- amorphous Ge34Ga15As11S40: HSE06 (remark: a learned potential made the glass) calculated band gap Eg excluding band-tail states 1.83 eV
- amorphous As–S (15 at.% As and 85 at.% S): r2SCAN+D3 (remark: a learned potential made the glass) calculated band gap Eg excluding band-tail states 2.40 eV
- amorphous Ge–As–Sb–Se (11.5 at.% Ge, 24 at.% As, 13 at.% Sb and 51.5 at.% Se): HSE06 (remark: a learned potential made the glass) calculated band gap Eg excluding band-tail states 2.05 eV
- amorphous Ge–Te–Se (24 at.% Ge, 45.6 at.% Te and 30.4 at.% Se): HSE06 (remark: a learned potential made the glass) calculated band gap Eg excluding band-tail states 1.56 eV
- amorphous Ga–Ge–As–S (15 at.% Ga, 33 at.% Ge, 5 at.% As and 47 at.% S): HSE06 (remark: a learned potential made the glass) calculated band gap Eg excluding band-tail states 2.11 eV
- amorphous GeAsS (atomic ratio Ge:As:S = 40:20:40): HSE06 (remark: a learned potential made the glass) calculated band gap Eg excluding band-tail states 1.90 eV
- amorphous AsSe (atomic ratio As:Se = 40:60): r2SCAN+D3 (remark: a learned potential made the glass) calculated band gap Eg excluding band-tail states 1.65 eV
- amorphous Ge–Te (15 at.% Ge and 85 at.% Te): HSE06 (remark: a learned potential made the glass) calculated band gap Eg excluding band-tail states 1.22 eV
- amorphous Si20Ge15S65: HSE06 (remark: a learned potential made the glass) calculated band gap Eg excluding band-tail states 3.20 eV
- amorphous Ge–Si–S (18 at.% Ge, 10 at.% Si and 72 at.% S): r2SCAN+D3 (remark: a learned potential made the glass) calculated band gap Eg excluding band-tail states 2.54 eV
- amorphous Ge–Si–Sb–S (32 at.% Ge, 14 at.% Si, 14 at.% Sb and 40 at.% S): HSE06 (remark: a learned potential made the glass) calculated band gap Eg excluding band-tail states 1.75 eV
- amorphous Ga–Ge–Si–S (15 at.% Ga, 25 at.% Ge, 10 at.% Si and 50 at.% S): HSE06 (remark: a learned potential made the glass) calculated band gap Eg excluding band-tail states 2.35 eV
- amorphous Sb–Te (15 at.% Sb and 85 at.% Te): HSE06 (remark: a learned potential made the glass) calculated band gap Eg excluding band-tail states 1.00 eV